Simulation summary

harmonic transition-state theory on rev-vdW-DF2 run on reaction Mo((CH3)3CN)2Cl2* → Mo(CH3C(CH2)(CH3)N)((CH3)3CN)Cl2* + H* on Mo(110) precovered with 6.8 N per nm², supercell area of 1.75 nm² (remark: this method missed its lab check on clean surfaces' barriers; the surface itself rearranges; the layer rearranges into a higher form than its reference, and a lower one may exist) finished: log10 of the reverse rate coefficient in s⁻¹ per surface site at 300 °C, for unit coverages of the reacting species = 0.8, log10 of the reactive uptake coefficient at 300 °C, excluding site blocking by the layer = 0.0